trigonal CoZn2 (P-3m1) was studied in DFT-r2SCAN, where its density of states within about 0.2 eV of the Fermi energy equals 0.522 states/eV per atom, its mean Fermi speed equals 4.112 10⁵ m/s, its near-E_F spin polarization equals -48.37 % and its maximum site-projected spin moment equals 1.679 μB.
monoclinic Cu2CdGeSeSTe2 (Cm) was studied in MS2, where its density of states within about 0.2 eV of the Fermi energy equals 0.030 states/eV per atom.
Ta3Mn2 (R-3m) was studied in OFR2, where its density of states within about 0.2 eV of the Fermi energy equals 0.535 states/eV per atom.
Ti2PdN (R3m) was studied in DFT-r2SCAN, where its density of states within about 0.2 eV of the Fermi energy equals 0.778 states/eV per atom, its mean Fermi speed equals 2.379 10⁵ m/s, its free-carrier plasma energy averaged over all directions equals 3.221 eV, its in-plane Drude plasma frequency equals 3.697 eV, its bare c-axis plasma frequency ω_p,c equals 1.947 eV and its bulk resistivity × MFP, directional mean equals 13.65 10⁻¹⁶ Ω m².
Within DFT-PBEsol, tetragonal Ta3ZrW2 (P4/mmm) is found to have a density of states within about 0.2 eV of the Fermi energy of 0.966 states/eV per atom, a polycrystalline shear modulus in the Voigt-Reuss-Hill approximation of 64.41 GPa, a Hill Young's modulus E_H of 174.3 GPa, a second-order elastic constant C11 of 319.5 GPa, a second-order elastic constant C12 of 148.3 GPa and a second-order elastic constant C13 of 144.0 GPa.
tetragonal Zr2Ti2SnSb (I4mm) was studied in HSE12s, where its density of states within about 0.2 eV of the Fermi energy equals 0.647 states/eV per atom.
Within DFT-PBEsol, tetragonal Ti4Si3Pd (P4/mmm) is found to have a density of states within about 0.2 eV of the Fermi energy of 0.739 states/eV per atom, a polycrystalline shear modulus in the Voigt-Reuss-Hill approximation of 70.48 GPa, a Hill Young's modulus E_H of 184.5 GPa, a Poisson's ratio from the Hill-averaged bulk and shear moduli of 0.309, a longitudinal sound speed in the polycrystalline material of 6.764 km/s and a transverse sound velocity v_t of the polycrystalline aggregate of 3.557 km/s.
Within DFT-HSE06, trigonal Ge2SSe2Te (P3m1) is found to have a density of states within about 0.2 eV of the Fermi energy of 0.358 states/eV per atom.
Within DFT-PBEsol, tetragonal Ta3Cr2 (I4/mmm) (in the Ta3Mo2 lattice) is found to have a density of states within about 0.2 eV of the Fermi energy of 1.297 states/eV per atom.
trigonal Ti3S2Se4 (P-3m1) was studied in DFT-r2SCAN, where its density of states within about 0.2 eV of the Fermi energy equals 0.230 states/eV per atom.
Within vdW-DF-cx, cubic CuSn2 (Fm-3m) (in the IrSn2 lattice) (remark: doubtful) is found to have a density of states within about 0.2 eV of the Fermi energy of 0.495 states/eV per atom and a mean Fermi speed of 10.82 10⁵ m/s.
orthorhombic Sr2GaSi3 (Pmm2) was studied in rev-vdW-DF2, where its density of states within about 0.2 eV of the Fermi energy equals 0.437 states/eV per atom.